First-principles data

HfZrO4 (hafnium zirconate) [Pc], oxygen divacancy, on the O site with 2 Hf + 2 Zr neighbours at a mean 2.19 Å and the O site with 2 Hf + 2 Zr neighbours at a mean 2.19 Å, net spin 1 μB at charge -1 and 0 μB at charge -2, in a metastable form at charge -2; HISS (remark: one charge is never the lowest (negative U); the host also self-traps holes; such values missed their lab check); full width at half maximum of the emission band at 0 K for hole capture at charge -2 0.44 eV
monoclinic HfO2 [P21/c], Sr on Hf's site next to a vacancy of O, on the O site with 3 Hf neighbours at a mean 2.08 Å, net spin 0 μB at charge 0 and 1 μB at charge -1; r2SCAN (remark: the host also self-traps holes; such values missed their lab check); full width at half maximum of the emission band at 0 K for hole capture at charge -1 0.51 eV
4H-carborundum, defect pair of a vacancy on the C sublattice and a Sc-for-Si substitution, on the hexagonal site of C and the quasi-cubic site of Si, net spin 0 μB at charge -1 and 1 μB at charge -2; r2SCAN (remark: the spin is unsure; a lower electronic state was found; such values missed their lab check); full width at half maximum of the emission band at 0 K for hole capture at charge -2 0.37 eV
elemental silicon-I, defect pair of a substitutional S impurity and a substitutional In impurity, net spin 0 μB at charge +1 and 1 μB at charge 0; r2SCAN (remark: such values missed their lab check); photoluminescence linewidth at 0 K for recombination of a conduction-band electron with the defect in charge state +1 0.06 eV; full width at half maximum of the emission band at 0 K for hole capture at charge 0 0.07 eV
monoclinic ZrO2 [P21/c], interstitial Zr, net spin 0 μB at charge 0 and 1 μB at charge -1, in a metastable form at charge 0; HISS (remark: a lower electronic state was found; one vibration describes it poorly; the host also self-traps holes; such values missed their lab check); full width at half maximum of the emission band at 0 K for hole capture at charge -1 0.38 eV
wurtzite aluminium nitride [P63mc], W-for-Al substitution, net spin 0 μB at charge +3 and 1 μB at charge +2; HSE06 (remark: such values missed their lab check); photoluminescence linewidth at 0 K for recombination of a conduction-band electron with the defect in charge state +3 0.52 eV; full width at half maximum of the emission band at 0 K for hole capture at charge +2 0.53 eV